Crystal  Case  Functional  Remark  Infrared intensity gained (per cell, as that of one line of the same height) [km/mol]
(0001) surface of β-Si3N4 bearing 6.0 NH2 and 6.0 NH per square nanometer  gain peak (mostly the bend of NH bonded to two Si) in the infrared difference spectrum (after less before, reacting groups only, field normal to the surface, 20 cm-1 line width) of the step Mo(CO)6 → Mo(CO)5* + CO, in-plane cell area of 1.5 nm²  r2SCAN+rVV10  not checked against measurements; the product may have lower forms  16